cubic gallium phosphide [F-43m], Se on P's site at the antiphase boundary on (110), slid along the fault plane from the ideal geometry, net charge +1, vs. the equivalent bulk site; r²SCAN (VASP) (remark: not checked against measurements); site energy at 1.0 Å from the fault center with 1 P and 3 Ga neighbors: 0.528 eV; segregation energy at a site with 4 gallium neighbours, 2.9 Å from the fault centre: -0.008 eV; segregation energy at a site with 4 gallium neighbours, 4.8 Å from the fault centre: 0.002 eV; segregation energy at a site with 4 gallium neighbours, 6.8 Å from the fault centre: 0.008 eV
bare TiN(100) surface, reaction Mo(MeCp)(CO)2(NO) → O* + C8H7MoNO2* (Mo(MeCp)(CO)2(NO) = dicarbonyl(methylcyclopentadienyl)(nitrosyl)molybdenum), cell footprint 1.16 nm²; rev-vdW-DF2//r²SCAN+rVV10 (remark: r2SCAN+rVV10 missed its lab check on barriers); Ea from the adsorbed state: 0.52 eV; transition-state energy referenced to the reactants at infinite separation: -1.76 eV